Calculated properties

At the PET-MAD-S 1.6 (machine-learned potential) level, NbMo3N4 (space group P3m1) shows an elastic constant C44 of 186.2 GPa and a Poisson's ratio (Hill average) of 0.240.
At the r2SCAN meta-GGA level, a (110) slab of Ti3Ta2Ru4Co (space group P4mm) (4.3 Å thick film) shows a work function of 4.34 eV.
According to GGA-PBEsol, the point defect K_{Ca} in K2NiF4-type Ca2SiO4 (space group I4/mmm) (1/10 substitution) (remark: doubtful: the moment doesn't fit the electron count, so bands are partly filled on this k-mesh) has a calculated widest gap near the Fermi level of 4.374 eV and a calculated gap between filled and empty levels of 0.000 eV.
According to r2SCAN meta-GGA, NbMoCo4 (space group P-6m2) (remark: doubtful: the cells may be in different spin or electronic states, so their differences needn't come from the stated change) has a density of states within about 0.4 eV of the Fermi level of 1.457 states/eV per atom.
At the DFT-LDA level, a (110) slab of Fe2Pd3Au (space group P4/mmm) (7.7 Å thick film) shows a density of states within about 0.2 eV of the Fermi level of 0.872 states/eV per atom and a largest spin moment on one atom of 3.248 μB.
According to HSE06 hybrid DFT, the (110) surface of Pb2HgO2Cl2 (space group C2/m) (11.0 Å film) has an ionization potential of 6.81 eV.
At the HSE06 hybrid DFT level, Sc substituting for Y in Y2PTe (space group P63/mmc) (1 in 16) (remark: doubtful: it includes the strain energy of another functional's geometry) shows a substitution energy of 0.56 eV.
At the HSE06 hybrid DFT level, the neutral point defect Va_{Si} in V6WSi (space group Pm-3) (32-atom host supercell) shows a density of states within about 0.4 eV of the Fermi level of 0.697 states/eV per atom.
At the HSE06 hybrid DFT level, the neutral point defect V_{Mg} (next to 1 Ca, 5 Mg and 4 Rh) in CaMg8Rh4 (space group C2/m) (relative to the pure elements, supercell of 26 atoms) (remark: doubtful: it includes the strain energy of another functional's geometry) shows a formation energy of 0.74 eV.
Experiment gives GaAs0.6Sb0.4 (alloy, F-43m) a band gap of 0.95 eV (298 K, E0 transition; flash-evaporated films and bulk samples, optical measurement). According to HSE06 hybrid DFT, a neutral F interstitial in Ga5As3Sb2 (space group Cm) (30-atom cell) has a calculated widest gap near the Fermi level of 0.495 eV and a calculated gap between filled and empty levels of 0.000 eV.
According to GGA-PBEsol, GdCuCd (space group P-62m) has a volume of 20.4 Å³ per atom.
At the GGA-PBEsol level, a neutral N interstitial in Mn5Fe3 (space group Cmmm) (32-atom cell, Mn-rich) (remark: doubtful) shows a formation energy of -1.45 eV.
At the GGA-PBEsol level, ordered LaSe0.25S0.75 (space group Pm-3m) shows a volume of 25.2 Å³ per atom.
According to HSE06 hybrid DFT, Sn substituting for Bi in Ca4BiTe2I (space group I4/mmm) (1 in 4) has a net spin moment of the cell of 1 μB and a largest spin moment on one atom of 0.383 μB.
According to GGA-PBEsol, Ni5AuInCo (space group Immm) has a density of states within about 0.4 eV of the Fermi level of 1.184 states/eV per atom, a spin polarisation near the Fermi level of -53.21 %, a largest spin moment on one atom of 1.850 μB and an energy of mixing from Ni5AuIn2 and Ni5AuCo2 in the I4/mmm structure of 55.01 meV/atom.
At the r2SCAN meta-GGA level, a (100) slab of ZrTa2C (space group Cmmm) (9.6 Å thick film) shows a work function of 4.46 eV.
At the DFT-LDA level, the (001) surface of ZrBi (space group P213) (5.8 Å film) shows a work function of 4.70 eV.
At the r2SCAN meta-GGA level, ordered Mg4Ta1.5Nb0.5O9 (space group P3) (remark: doubtful) shows a hole mass (harmonic mean over directions) of 1.386 m_e.
At the r2SCAN meta-GGA level, the point defect Ca_{La} (site 2 of 2) in La6IrCoPt2 (space group R3) (1/24 substitution) shows a density of states within about 0.4 eV of the Fermi level of 0.739 states/eV per atom.
According to r2SCAN+SOC, the point defect Hf_{Zr} in Zr4NbC4 (space group I4/m) (1/16 substitution) has a density of states within about 0.4 eV of the Fermi level of 0.400 states/eV per atom.
According to r2SCAN meta-GGA, the point defect Sb_{Co} in Co2HfSi2 (space group I4/mmm) (1/10 substitution) has a density of states within about 0.4 eV of the Fermi level of 0.511 states/eV per atom.
At the SevenNet-0 (machine-learned potential) level, Ge substituting for Pb (6-fold site) in Pb3O4 (space group P42/mbc) (1 in 12) shows a substitution energy of -2.06 eV.
According to HISS, a (10-10) slab of Pt2NiAl4 (space group R-3m) (4.8 Å thick film) (remark: doubtful: it includes the strain energy of another functional's geometry) has a surface energy of 1.79 J/m².
According to r2SCAN meta-GGA, the (110) surface of Nb3Ru4Al (space group P4/mmm) (10.8 Å film) has a calculated band gap of 0.00 eV.